formula	case	method	average Te–OH bond length [Å]	average Te–Ow bond distance [Å]	average hydrogen-bond number ⟨NHB⟩ (donor: solute, acceptor: outer waters)	mean count of accepted hydrogen bonds from outer-sphere water
monocation [Te(OH)3(H2O)2]⁺ in water solution	square pyramidal, singlet	B3LYP-D4/C-PCM with 12 explicit outer waters	1.963	2.564	6.5	3.5